Within DFT-PBE, the (001) rock-salt NbC surface (4.5 Å film) is found to have an electron work function of 3.31 eV. In the lab, NbC (Fm-3m) shows a work function of 3.8 eV.

Within DFT-PBEsol, the (0001) surface of MnFe2Ni9 (space group P-3m1) (18.2 Å film) is found to have an electron work function of 5.20 eV.